PtS₂ monolayer/As(011̄2) interface by r2SCAN+rVV10 => work of adhesion W_adh for rigid separation 0.350 J/m2, interlayer spacing at the contact 3.188 Å, WF of the contact 4.525 eV, vacuum-level shift ΔE_vac upon sheet adsorption 0.370 eV